DFT results

According to r2SCAN with HSE06 band edges, the aluminum self-interstitial in aluminum orthotantalate in C2/m has a zero phonon line (hole capture at charge +2) of 3.15 eV, a relaxation energy (hole capture at charge +2) of 1.10 eV, a mean phonon energy (hole capture at charge +2) of 65 meV, a classical barrier to nonradiative capture (hole capture at charge +2) of 0.95 eV, an emission peak if radiative (hole capture at charge +2) of 2.05 eV and an emission width at 300 K (hole capture at charge +2) of 0.68 eV. At the r2SCAN with HSE06 band edges level, a thallium-on-cadmium antisite in TlCd(NO2)3 in R3 (in equilibrium with the phases into which the crystal would decompose) (remark: further charges may be stable) shows a formation energy with Fermi level at valence band top (charge +1) of -0.83 eV. According to DFT (r2SCAN), the (10-11) surface of BaIr2O6 in P-31m (ending in 2 O over Ir) has a moment within spheres of topmost atoms (Ir) of 0.45 μB. According to r2SCAN+rVV10, the (001) face of CsTmSiS4 in P212121 (top layer Cs, then S, from the bulk band edges) (remark: 4f levels left out) has an electron affinity of 0.53 eV. According to DFT (r2SCAN), a neutral fluorine vacancy defect in CsRb2SiF7 in P4/mbm (site 2b at 0 0 0.5, F-rich) has a defect formation energy of 6.38 eV. At the r2SCAN with HSE06 band edges level, a calcium substitutional on lanthanum in La3MgAlS7 in P63 (in the growth that favours it most) shows a formation energy with Fermi level in mid gap of 0.06 eV. According to hybrid DFT (HSE06), the (10-10) face of BaCaCr2O8 in P-3m1 (top layer O (out of CrO2), then CrO (out of CrO2) and 2 O, from the bulk band edges) has an ionization potential of 9.48 eV. According to DFT (r2SCAN), the (10-11) face of BaPd3Cu2 in P6/mmm (top layer half a plane of Pd, then Cu) has a work function of 3.72 eV. According to DFT (r2SCAN), cobalt hopping between interstitial positions in monoclinic zirconium(IV) oxide (triply positive, unpaired electrons: 2) (remark: If the spin changes on the way, to 4 unpaired electrons, the barrier in r2SCAN could be as low as 2.93 eV; this method missed its lab check) has a migration barrier (within the (1 0 0) plane) of 3.10 eV. At the DFT (r2SCAN) level, the (0001) face of LaRh3Si2 in P6/mmm (top layer 3 Rh, then LaSi2) shows a work function of 4.66 eV. At the hybrid DFT (HSE06) level, a nitrogen substitutional on oxygen in TiSnO3 in P21/m (site 2e at 0.31 0.25 0.39) shows a transition level above valence band (+3/+2) of 0.16 eV, a transition level below conduction band (+3/+2) of 2.92 eV, a transition level above valence band (+2/+1) of 0.27 eV, a transition level below conduction band (+2/+1) of 2.81 eV, a transition level above valence band (+1/-1) of 0.84 eV and a transition level below conduction band (+1/-1) of 2.24 eV. According to DFT (r2SCAN), the (110) surface of CuHg2AlS4 in I-4 (ending in half a plane of CuHg over S) has an outer atoms move out from slab middle (Cu) of -0.80 Å and an outer atoms move out from slab middle (Hg) of -0.77 Å. According to hybrid DFT (HSE06), RbLiPbSe2 in C2/m has a computed layer band gap of 2.54 eV. At the r2SCAN+rVV10 level, the (001) surface of SrSnO2 in Pmmn (ending in Sn over 2 O, from the bulk band edges) shows an ionization potential of 5.50 eV. According to DFT (r2SCAN), the (100) face of RhSbS in P213 (top layer SbS, then Rh) has a filled surface states above valence top of 0.35 eV, an empty surface states below conduction bottom of 0.28 eV and a tensile surface stress averaged over directions of 0.0 N/m. At the r2SCAN+rVV10 with HSE06 band edges level, interstitial Te in MgTe in F-43m (in the growth that favours it most) (remark: further charges may be stable) shows a formation energy with Fermi level at valence band top (charge +3) of 0.61 eV, a formation energy with Fermi level at valence band top (charge +2) of 0.33 eV, a formation energy with Fermi level at valence band top (charge +1) of 0.99 eV, a formation energy with Fermi level at valence band top (charge 0) of 1.57 eV and a formation energy with Fermi level at valence band top (charge -2) of 7.77 eV. At the hybrid DFT (HSE06) level, the (401) surface of FeNF2 in C2/m (ending in F over Fe, from the bulk band edges) shows an ionization potential of 6.85 eV. According to r2SCAN+rVV10, U2O2IBr in P4mm has a nearest neighbours (U–O) of 2.36 Å, a nearest neighbours (U–Br) of 3.20 Å and a nearest neighbours (U–I) of 3.36 Å. According to hybrid DFT (HSE06), the complex formed by a germanium substitutional on yttrium and a fluorine substitutional on oxygen in cubic yttrium sesquioxide has a binding energy (positive if they attract) (Fermi level at the host's own trapped hole's level) of 0.26 eV, a binding energy (positive if they attract) (Fermi level at mid-gap) of 0.26 eV and a binding energy (positive if they attract) (between neutral defects) of 3.02 eV. At the DFT (r2SCAN) level, Al/Si site exchange in Fe2Al3Si in Fd-3m (charge: 0) shows an energy to exchange two nearby atoms of 0.98 eV. According to r2SCAN with HSE06 band edges, a sulfur vacancy defect in YAg2GaS4 in P1 (site 1a at 0.35 0.31 0.65, in the growth that favours it most) (remark: further charges may be stable) has a formation energy with Fermi level at valence band top (charge +2) of 0.12 eV and a formation energy with Fermi level at valence band top (charge 0) of 2.20 eV. At the r2SCAN+rVV10 level, the (001) face of alpha-plumbous oxide in P4/nmm (top layer Pb, then 2 O) shows a surface energy of 0.19 J/m². At the hybrid DFT (HSE06) level, Mg on Ti's site next to Nb on Ti's site in anatase TiO2 in I41/amd (remark: the host may rearrange around Mg_Ti–Nb_Ti(+1)) shows a transition level above valence band (+1/-1) of 1.02 eV and a transition level below conduction band (+1/-1) of 2.63 eV. At the r2SCAN with HSE06 band edges level, F on O's site in LaAgOS in P4/nmm (in the growth that favours it most) (remark: The perfect crystal gains by a distortion that a defect or a carrier set off in another calculation, so it is probably unstable at 0 K, and these numbers are for the undistorted form) shows a formation energy with Fermi level at valence band top (charge +1) of -1.08 eV and a formation energy with Fermi level at valence band top (charge 0) of 1.29 eV. At the hybrid DFT (HSE06) level, the (110) face of AgGaCr4S8 in F-43m (top layer S (out of CrS), then Cr (out of CrS), S, AgGaCr2S4, S and CrS, from the bulk band edges) shows an electron affinity of 4.44 eV. At the r2SCAN+rVV10 level, a hole trapped by its own lattice distortion in Zn3BeTe4 in I-42m (remark: no self-trapped carrier was found) shows a trapping energy of 0.00 eV. According to r2SCAN with HSE06 band edges, a nitrogen substitutional on oxygen in MgTe2O5 in Pbcn (site 4c at 0 0.44 0.25) (remark: further charges may be stable) has a unpaired electrons (charge 0) of 1 and a unpaired electrons (charge -1) of 0.00. At the DFT (r2SCAN) level, the (31-1) face of monoclinic Ba2BiSbO6 (top layer O, then O and O, from the bulk band edges) shows an ionization potential of 5.14 eV. At the DFT (r2SCAN) level, the (010) face of LaCuMgFeO6 in Pc (top layer O, then O and La, from the bulk band edges) shows an ionization potential of 5.66 eV. At the r2SCAN+rVV10 level, HfTe2S6 in C2/m shows an exfoliation energy of 16.3 meV/Å², an exfoliation energy of 67 meV/atom and an exfoliation energy from a better stacking of 17.2 meV/Å². At the r2SCAN with HSE06 band edges level, a fluorine substitutional on sulfur in silver gallium germanium sulfide in I-4 shows a zero phonon line (electron capture at charge 0) of 1.65 eV, a relaxation energy (electron capture at charge 0) of 1.09 eV, a mean phonon energy (electron capture at charge 0) of 29 meV and a classical barrier to nonradiative capture (electron capture at charge 0) of 0.07 eV. At the hybrid DFT (HSE06) level, a vanadium substitutional on copper in delafossite copper indium oxide in R-3m (remark: further charges may be stable) shows a transition level above valence band (+2/+1) of 0.16 eV and a transition level below conduction band (+2/+1) of 1.53 eV.